{"compound": "Y5AlN6", "space_group": "Cmmm", "method": "r2SCAN", "volume [Å³/atom]": 14}